{"compound": "splitting of an acac ligand from adsorbed Ru(acac)3, giving adsorbed Ru(acac)2 and co-adsorbed acac, on the ruthenium (0001) surface precovered with 5.7 NH per square nanometre", "system": "1.59 nm² cell, acac: acetylacetonate", "method": "optB88-vdW//rev-vdW-DF2", "remark": "the same calculation in rev-vdW-DF2 missed its lab check on clean surfaces' barriers; the barrier may be far too high, as the path may not begin at the reactant's lowest pose; DFT didn't follow the whole path", "reaction barrier measured from the adsorbed reactant [eV]": 0.73}